Calculated properties

## Zr<sub>3</sub>TiRh<sub>2</sub> (P4mm)
DFT-r2SCAN results
interband imaginary permittivity ε″ at 3 eV: 16
interband imaginary permittivity ε″ at 5 eV: 11